Formula & Space group & Case & Functional & Remark & Result \\
\hline
monoclinic Cd$_2$MgZnS$_3$Te & Pm, monoclinic & point defect V$_\text{Cd}^{0}$ (next to 3 S and 1 Te), 32-atom cell, from the pure elements & r2SCAN & - & energy of formation 3.8 eV \\
orthorhombic In$_2$BrI & Amm2, orthorhombic & 2D sheet, 1 layer & rev-vdW-DF2 & doubtful & IP 4.8 eV \\
tetragonal ZrO$_2$(100) & P4$_2$/nmc, tetragonal & 9.0 Å film & PBEsol & - & IP 5.2 eV \\
cubic LiPd$_2$Cu & Fm-3m, cubic & - & LDA & doubtful: it includes the strain energy of another functional's geometry & formation energy -0.2 eV/atom \\
AlBN2 & Pm & neutral B vacancy, 32-atom cell, from the pure elements & PBEsol & - & energy of formation 5.1 eV \\
γ-TiAl & P4/mmm & (110) surface, 10.0 Å film & PBE & - & E$_{surf}$ 1.6 J/m² \\
trigonal Ga$_2$SeS & P-3m1, trigonal & 2D sheet, 1 layer & PBE & doubtful & EA 3.7 eV \\
trigonal CdHgZnSe$_3$(11-20) & P3m1, trigonal & 4.3 Å film & PBEsol & - & IP 5.7 eV \\
Zn5S4Se & Imm2 & (100) surface, 3.8 Å film & PBE0@PBE & - & IP 7.2 eV \\
tetragonal ScAlN$_2$ & P-4m2, tetragonal & - & PBEsol & - & average volume per atom 12 A^3/atom \\
TaNi$_2$ & - & thin (110)-oriented layer, about 11 Å thick, with Fe for the outermost Ni & LDA & - & workfunction 5.2 eV \\
rutile-type ZnF$_2$ & - & point defect Ag$_\text{Zn}$, under +1.6% of biaxial strain in the (001) plane, 25% Ag & PBE & - & cell parameter a 4.880 angstrom; lattice parameter c 3.290 angstrom; average bond length at the dopant site (6 nearest neighbors) 2.245 angstrom; per-atom volume change ΔV/V$_0$ 5.094 % \\
In$_4$TeS$_5$ & - & 2D sheet & PBE & - & average nearest-neighbor distance 2.627 angstrom; thickness d from the bottommost to the topmost atom 6.424 angstrom; cell parameter a 3.872 angstrom; b-axis lattice constant 6.847 angstrom; S–neighbour distance averaged over the 3 closest atoms 2.616 angstrom; Te–neighbour distance averaged over the 3 closest atoms 3.053 angstrom \\
anti-Ruddlesden–Popper Ca$_4$Bi$_2$O(100) & - & 9.4 Å film & r2SCAN & - & IP 3.1 eV \\
CuAu-type NaBi(110) & - & 4.8 Å film & r2SCAN & - & density of states within about 0.2 eV of the Fermi energy 0.253 states/eV per atom \\
triclinic MnS$_2$ & P-1, triclinic & 2D sheet, 1 layer & r²SCAN+rVV10 & - & IP 6.1 eV \\